Computed values

Compound	Symmetry	System	Functional	γ_surf [J/m2]
monoclinic Ag₂HgSnTe₂Se₂	C2, monoclinic	(001) facet	r²SCAN+rVV10	0.36
tetragonal Zr₉S₂	I4₁/amd, tetragonal	(001) facet	r2SCAN	1.50
Dy2O3	R-3c	(11-20) surface	r2SCAN	1.44
monoclinic Pb₃Y₈Bi₅Te₂₄	Cm, monoclinic	(001) facet	r²SCAN+rVV10	0.14